First-principles data

Fm-3m CaS(100) on P63/mmc MoSe2(0001) by r2SCAN+rVV10 -> W_sep 0.349 J m-2, shortest interatomic distance across the interface 3.58 Å, interface dipole potential -0.0933 eV